DFT results

compound & space group & theory & average volume per atom [Å3/atom] \\
\hline
Na5Fe6Ge2As4 & Cmm2 & r2SCAN meta-GGA & 20 \\
B$_{6}$S & R$\bar{3}$m & r2SCAN meta-GGA & 9 \\